Simulation summary

Bi2GaO6Sc [R3], with the lattice vectors of ScBi2AlO6
functional: LAK
conduction-band effective mass: 0.62 m_e

Hf2ZrRuN4 [Pmmm], +1.6% biaxial strain in the (001) plane
functional: r²SCAN
density of electronic states g(E) within roughly 0.2 eV on either side of the Fermi level: 0.335 states/eV per atom
energy relative to the unstrained structure: 8.817 meV/atom
mean in-plane stress σ_∥ (positive = tensile): 7.919 GPa